| crystal | space group | theory | remark | mixing enthalpy with respect to C2/m Ba2BiSbO6 and C2/m Sr2BiSbO6 [meV per atom] |
|---|---|---|---|---|
| BaSrBiSbO6 | Cm | r2SCAN meta-GGA | doubtful: the cell and its end members may not have kept one structure | 8.427 |